Computed values

La₂Cu₄ZnSi₃ (P4̄m2) was studied in r²SCAN, where its interband ε2 (0.5 eV) equals 72, its interband ε2 (0.75 eV) equals 36, its interband ε2 (1 eV) equals 25, its interband ε2 (1.25 eV) equals 19, its interband ε2 (1.5 eV) equals 14 and its interband ε2 (2 eV) equals 14. Within r²SCAN+U+rVV10, Co₂(TeO₃)Cl₂ (P2₁/m) is found to have an elastic constant (C11) of 119 GPa, an elastic constant (C12) of 38.9 GPa, an elastic constant (C13) of 45.8 GPa, an elastic constant (C22) of 135 GPa, an elastic constant (C23) of 26.9 GPa and an elastic constant (C33) of 56.9 GPa. Na2MnScSe4 (P2/m) was studied in r²SCAN, where its formation energy equals -1.41 eV/atom. Within r²SCAN+U+rVV10, Cs₂NaCrI₆ (P3̄m1) is found to have a hole mass (in the ab plane) of 0.87 m_e and a hole mass (along c) of 2.7 m_e.